{"compound": "ordered Cs2.5Rb0.5AuGe4", "space_group": "Pm, No. 6", "method": "PBEsol", "mean bond length at the Rb site for 12-fold coordination [angstrom]": 3.814, "mean bond length at the Cs site for 12-fold coordination [angstrom]": 3.860}
{"compound": "CrF6KRb", "space_group": "F-43m, No. 216", "method": "PBEsol", "remark": "doubtful", "mean bond length at the Rb site for 12-fold coordination [angstrom]": 2.955, "mean bond length at the K site for 12-fold coordination [angstrom]": 2.955}